Crystal	Case	Method	Remark	Result
substitutional Sn impurity at a lattice site 2.2 Å beneath the (0001) surface of Ti	-	r2SCAN+rVV10 on rescaled rev-vdW-DF2 geometries	the same calculation in rev-vdW-DF2 missed its lab check on pure metals; magnetic, but relaxed without spin	E_f(Sn_Ti) with μ_Sn from solid α-Sn and μ_Ti from solid Ti -0.89 eV
Si/Ti-terminated TiSi(210) with one Ti atom 0.8 Å below the surface replaced by Pt	cell axes ordered b < c < a	RPBE on rescaled rev-vdW-DF2 geometries	the same calculation in rev-vdW-DF2 missed its lab check on pure metals	ΔE_sub (Pt from Pt(s), Ti to Ti(s)) 0.58 eV; segregation energy E_seg with respect to the same type of site at a depth of 5.1 Å (negative if this site is favoured) -1.06 eV
substitutional Br on the Si site 2.8 Å below the Si/Ti-terminated C54-TiSi2(131) surface	lattice constants ordered a < b < c	r2SCAN+rVV10 on rescaled rev-vdW-DF2 geometries	the same calculation in rev-vdW-DF2 missed its lab check on pure metals	Br-for-Si substitutional energy with μ(Br) = E(HBr, gas) − ½E(H2, gas) and μ(Si) = E(solid Si) per atom 1.98 eV; segregation energy E_seg with respect to the same type of site at a depth of 4.6 Å (negative if this site is favoured) 0.10 eV
substitutional Nb impurity at a lattice site 4.3 Å beneath the (111) surface of Rh	-	BEEF-vdW on rescaled rev-vdW-DF2 geometries	the same calculation in rev-vdW-DF2 missed its lab check on pure metals	ΔE_sub (Nb from Nb(s), Rh to Rh(s)) -1.86 eV
single Pd-for-Ir substitution 0.6 Å under the terminating Si plane of IrSi(011)	shortest axis b, longest axis c	BEEF-vdW on rescaled rev-vdW-DF2 geometries	the same calculation in rev-vdW-DF2 missed its lab check on pure metals	ΔE_sub (Pd from Pd(s), Ir to Ir(s)) -0.13 eV; segregation energy E_seg with respect to the same type of site at a depth of 3.5 Å (negative if this site is favoured) -0.17 eV
Sc in place of one Ni atom 4.0 Å below the ferromagnetic Ni(111) surface	-	BEEF-vdW on rescaled rev-vdW-DF2 geometries	the same calculation in rev-vdW-DF2 missed its lab check on pure metals	incorporation energy of Sc in place of Ni with respect to crystalline Sc and ferromagnetic crystalline Ni -1.02 eV
Zn in place of one Mo atom 4.6 Å below the Mo/Si-terminated tetragonal MoSi2(110) surface	-	BEEF-vdW on rescaled rev-vdW-DF2 geometries	the same calculation in rev-vdW-DF2 missed its lab check on pure metals	ΔE_sub (Zn from Zn(s), Mo to Mo(s)) 3.80 eV
substitutional Zn on one Al site 2.9 Å below the Al-terminated NiAl(100) surface	-	RPBE on rescaled rev-vdW-DF2 geometries	the same calculation in rev-vdW-DF2 missed its lab check on pure metals; the clean slab may be magnetic	ΔE_sub (Zn from Zn(s), Al to Al(s)) 0.67 eV
single Zr_Si defect 0.5 Å beneath the Si-terminated t-WSi2(112) surface	optimized geometry has Zr off its nominal site	rev-vdW-DF2	this method missed its lab check on pure metals	ΔE_sub (Zr from Zr(s), Si to Si(s)) -0.25 eV; segregation energy E_seg with respect to the same type of site at a depth of 4.4 Å (negative if this site is favoured) -1.56 eV
Ti in place of one Ru atom 4.4 Å below the Ru(10-11) surface	-	rev-vdW-DF2	this method missed its lab check on pure metals	ΔE_sub (Ti from Ti(s), Ru to Ru(s)) -1.09 eV
substitutional La on the Ta site in amorphous Ir45Ta55	sample mean, one value per site	RPBE on r2SCAN geometries	not checked against measurements; a learned potential made the glass; only 2 sites gave a value	formation energy of the substitutional atom, bulk La and Ta references 2.92 eV
substitutional Na on the Nb site in amorphous NbN	sample mean, one value per site	RPBE on r2SCAN geometries	not checked against measurements; a learned potential made the glass	formation energy of the substitutional atom, bulk Na and Nb references 1.54 eV